Computed values

When a free pair of neutral magnesium and gold atoms (lowest-energy state found, with respect to the isolated atoms) is calculated with scalar-relativistic MP2 (remark: not checked against measurements), the interaction energy at a separation of 1.2 Å is 49.50 eV, the interaction energy at a separation of 1.3 Å is 31.69 eV, the interaction energy at a separation of 1.4 Å is 20.18 eV, the interaction energy at a separation of 1.5 Å is 12.62 eV, the interaction energy at a separation of 1.6 Å is 7.588 eV and the interaction energy at a separation of 1.8 Å is 1.917 eV. When a near-interface oxygen vacancy at SiO2/4H-SiC(1-100) (1.2 Å into the amorphous SiO2 from interface 2, at a site bonded to 2 Si, Fermi level at the VBM of 4H-SiC, against O2 molecules) is calculated with r²SCAN (remark: one site in one model; the defect moves or rebonds away from this site; not checked against measurements), the formation energy of the -1 charge state is 7.94 eV and the formation energy of the -2 charge state is 9.96 eV. We ran r²SCAN+rVV10 on a substrate-free HfO2 film 6 cation layers thick, cut parallel to the (001) plane of the non-polar Pbcn crystal (indices for (a, b, c) = (4.9, 5.7, 5.2) Å, 1 H2O(ads) per 28 Å² on each side) (remark: not checked against measurements) and found that its ⟨d_M–OH⟩ for surface μ_2-OH is 2.11 angstrom and its ⟨q_Bader⟩ of μ_2-OH at the surface is -0.68 e. We ran r²SCAN on r²SCAN+rVV10 geometries on one Kr atom in Si36O75H6 model of amorphous SiO2 with a 1:6 OH-to-Si ratio (most stable site in a single supercell, center 3 Å from the nearest unperturbed host atom, shortest guest–host distance d(Kr–O) = 3.15 Å) (remark: not checked against measurements; the glass is a bond-switching model) and found that its E_sol (vs. free gas, < 0 if bound) is 0.04 eV. When Sr-substituted m-phase HfO2 (P21/c) with a Sr cation fraction of 6.25% and a compensating O-vacancy fraction of 3.12% (lattice-matched to the polar phase's (001) plane under +2% biaxial strain, own minimum-energy orientation, cation disorder from a single Hf30Sr2O62 SQS) is calculated with GGA-PBEsol (remark: not checked against measurements), the mean static dielectric constant at fixed strain is 18.5, the strain-clamped static permittivity along the film normal, with both the long axis and the twofold axis in the plane of the film is 20.3, the average high-frequency dielectric constant ε_∞ is 4.81, the smallest eigenvalue of the static ε_r tensor at zero strain change is 16.1, the intermediate principal static κ at fixed strain is 19.1 and the highest principal static relative permittivity at constant strain is 20.5. When a freestanding 1.11 nm thick membrane with (111) surface orientation, made of Ir (Fm-3m) (5 atomic planes, ordered array of 7.8 H adatoms per nm² on the upper surface) is calculated with PBEsol on rescaled r²SCAN geometries, the DOS at E_F per conductor atom is 1.01 states/(eV atom). When alpha-Sc is calculated with r²SCAN+rVV10//rev-vdW-DF2 (remark: only collinear orders in a small cell were searched), the total magnetization per formula unit is 0.66 μ_B and the highest magnetic moment on any atom is 0.66 μ_B. We ran r²SCAN+rVV10 on the etch step (*Si)2(*SiH)SiH + F2(g) → (*Si)(*SiH)SiHF + *SiF (F2 breaking the Si-Si back bond; biaxially strained by +2%) on H-terminated Si(100)-(2×1) (one H per dimer atom) (1.23 nm² surface cell) (remark: its k-points omit Γ, so the gap may be too wide) and found that its slab HOMO energy vs. vacuum before the reaction step is -5.44 eV, its slab LUMO energy vs. vacuum before the reaction step is -3.79 eV, its highest occupied eigenvalue of the reacted slab, referenced to the vacuum level, with no gas-phase products present is -5.71 eV and its bottom of the slab's unoccupied states relative to vacuum at the end of the step, with any evolved gas removed is -3.92 eV. When Mo-terminated A15 Mo3Si(100) with a flat, clean surface (primitive in-plane cell) is calculated with r²SCAN (remark: not checked against measurements), the R_inter (fraction of electrons reflected into another band) is 0.29. We ran rev-vdW-DF2//r²SCAN+rVV10 on Si0.5Ge0.5(100)(2×1) with one H on each dimer atom and 3.3 HCl per nm² adsorbed onto it (1.23 nm² surface cell) (remark: a rebuilt layer, which a real surface needn't reach; one random arrangement of the alloy; r2SCAN+rVV10 missed its lab check on level shifts) and found that its E_vac(modified) − E_vac(unmodified), each relative to the potential deep in the slab is 0.44 eV. We ran harmonic transition-state theory on r²SCAN+rVV10//rev-vdW-DF2 on the reaction Ru(CH3)Cl3* + H* → RuCl3* + CH4* on Al-terminated RuAl(100) (remark: the same calculation in rev-vdW-DF2 missed its lab check on barriers) and found that its log₁₀(k_1/s⁻¹), forward step, per site with θ = 1 for each adsorbed reactant, T = 200 °C is 5.8, its log₁₀(k_1/s⁻¹), forward step, per site with θ = 1 for each adsorbed reactant, T = 300 °C is 7.2 and its log₁₀(k_1/s⁻¹), forward step, per site with θ = 1 for each adsorbed reactant, T = 400 °C is 8.2. We ran r²SCAN on HSE06 geometries on Al on Ga's site next to Zn on Ga's site in InGaZnO4 (P2/m) (Ga and Zn ordered in rows, charge 0, spin 1/2, about Cs symmetry, nucleus: O with 1 Al at 1.88 Å and 3 In at 2.23 to 2.27 Å, 2.6 Å from the atom with the most spin) and found that its ¹⁷O quadrupole coupling constant is -1.03 MHz and its Voronoi spin population of the atom is 0.053 electrons. We ran rev-vdW-DF2//r²SCAN+rVV10 on the reaction GaMe3 → GaMe2* + Me* (GaMe3 = trimethylgallium) at a full inhibitor layer of aniline (bound by aniline → C6H6N* + ½ H2; 2.6 per nm²) on bare Mo(110) (1.54 nm² cell) (remark: not checked against measurements; an unconfirmed saddle; its electronic state is in doubt; the inhibitors move aside, over an unknown barrier) and found that its ΔE_TS (vs. separated reactants) is 1.55 eV and its ΔE‡ (from the adsorbed state) is 2.15 eV. When the reaction CH3S* + H2 → MeSH + H* at a full inhibitor layer of methanethiol (bound by MeSH + OH* → CH3S* + H2O; 4.5 per nm²) on amorphous Al2O3 with 7.2 OH per nm² (1.11 nm² cell, gas at 10 Pa) is calculated with transition-state theory on ωB97M-V//r²SCAN+rVV10 (remark: r2SCAN+rVV10 missed its lab check on layers' densities and losses; one patch of a glass that a learned potential made; the slab has a lower form), the log10(r_net / s⁻¹) per site at 150 °C, competing reactions neglected is -17.9, the log10(r_net / s⁻¹) per site at 250 °C, competing reactions neglected is -14.0, the log10(r_net / s⁻¹) per site at 350 °C, competing reactions neglected is -11.4 and the log10(r_net / s⁻¹) per site at 450 °C, competing reactions neglected is -9.4. When wurtzite Al0.75Sc0.25N with La on 16.7% of the cation sites ((0001) film at -2% biaxial strain, one quasi-random Al28Sc12La8N48 cell) is calculated with r²SCAN (remark: the same calculation in r2SCAN+rVV10 missed its lab check), the ion-clamped dielectric constant perpendicular to c is 5.67 and the high-frequency relative permittivity ε_∞ along c is 5.79. We ran ωB97M-V/SMD//B3LYP-D4 with 12 explicit outer waters on the reaction of [Mo(OH)4(H2O)2] with H⁺ and Cl⁻ in water to give [MoCl(OH)3(H2O)2] and H2O (remark: not checked against measurements, and ωB97M-V/SMD's mean absolute error on binding constants is 1.8 log units) and found that its log K at 25 °C is 3.8 and its standard reaction Gibbs energy at 25 °C is -21.4 kJ/mol. When the fcc Cu(111) / 7 atomic planes of bcc W(110) / fcc Cu(111) junction (listed from the bottom up, matched at 9:7:9 surface cells, strained by up to 1.7%, each crystal's close-packed rows turned from the last one's by 7° then 7°, the two leads twinned) is calculated with RPBE (remark: the same calculation in r2SCAN missed its lab check; an idealized interface), the W_ad (W/upper Cu) is 3.10 J m⁻². When gaseous MnO2 (name: manganese dioxide) is calculated with ωB97M-V//ωB97X-D3(BJ) (remark: not checked against measurements; the double hybrid and the other functionals disagree; spin-contaminated), the VDE (anion) is 2.76 eV. We ran HSE on an interstitial H atom adjacent to an interstitial H atom in beta-Si3N4 (energetically preferred configuration in each charge state) (remark: the pair may not be bound; not checked against measurements) and found that its lowest principal value of the elastic dipole tensor for q = +2, E_F = E_VBM (positive = expansive) is 4.0 eV, its intermediate principal component of the defect elastic dipole in charge state +2, Fermi energy at the valence-band maximum, positive for a defect that expands the host is 9.0 eV and its largest elastic dipole eigenvalue at charge +2, Fermi energy at the valence-band maximum (positive if the lattice expands) is 9.0 eV. We ran r²SCAN-D4//PBE0-D3(BJ) on the gas-phase reaction SiH(NMe2)3 + NH3 → SiH(NH2)(NMe2)2 + HNMe2 (remark: not checked against measurements; the barrier from the reactants' complex may be much higher) and found that its enthalpy of activation, ΔH‡, at T = 298 K for a single step, with separated reactants as the zero of enthalpy is 94.4 kJ/mol. When a free-standing (001) slab of polar orthorhombic (Pca21) Hf0.5Zr0.5O2 with 6 cation layers (polar axis c, Hf and Zr in alternate planes, at +3% biaxial strain, with 1 × (OH⁻ added on the positive face and H⁺ added on the negative face) per 28 Å² cell) is calculated with r²SCAN+rVV10 (remark: not checked against measurements; includes the effect of the field from its faces' net charge), the excess stress per surface in the direction of the 5.19 Å cell edge (positive values tensile) is 0.86 N/m, the excess stress per surface transverse to the 5.19 Å cell edge (positive values tensile) is -0.46 N/m and the magnitude of the excess shear stress per face along the 5.19 Å cell edge is 2.51 N/m. When polar orthorhombic Hf0.5Zr0.5O2 with Ce substituting for 6.25% of the cations ((111) film, -2% biaxial strain, Hf15Zr15Ce2O64 SQS cell, homogeneous polarization switching via Pbcm with O crossing the cation planes) is calculated with LDA (remark: not checked against measurements), the activation barrier for ferroelectric switching is 127.4 meV per formula unit, the E_reversed − E_initial (dopants fixed in place) is 6.3 meV per formula unit and the switched charge density along c divided by two (P_s) is 66.8 μC/cm². We ran r²SCAN on Cu substituting for Al at the metastable form of the Σ5 (310)[001] symmetric tilt grain boundary in θ-CuAl2 (one antisite atom per 0.91 nm²) (remark: not checked against measurements) and found that its Rice-Wang change in work of separation per antisite atom, with the antisite atom at its most stable site on either fracture surface (negative = embrittling) is 0.34 eV, its ΔW_sep, antisite at its most stable fracture-surface site (either surface), per unit area is 0.06 J m⁻² and its free-surface segregation energy in CuAl2, antisite at its most stable site on either fracture surface, referenced to a bulk substitutional site (negative if bound) is -0.41 eV. When the tetragonal P42/nmc phase of Hf0.5Zr0.5O2 with La (6.25% of cation sites) and Ga (6.25% of cation sites), charge-balanced by vacancies on 3.12% of the O sublattice (0 GPa, Hf14Zr14La2Ga2O62 quasirandom supercell, single configuration) is calculated with r²SCAN+rVV10, the La effective coordination number is 7.3, the average bond length of La is 2.423 angstrom, the Hf effective coordination number is 6.6, the average bond length of Hf is 2.136 angstrom, the Zr effective coordination number is 6.2 and the average bond length of Zr is 2.133 angstrom.